When W(110) slab, initially bare, with S surface coverage of 1.2 atoms per square nanometre (surface unit cell of 0.85 nm²) is calculated with r²SCAN+rVV10 (remark: from a provisional projection), the mean ICOHP per S–W bond, added S with 4 W neighbours is -2.66 eV and the mean S-W bond order (ICOBI) for added S bonded to 4 W is 0.43.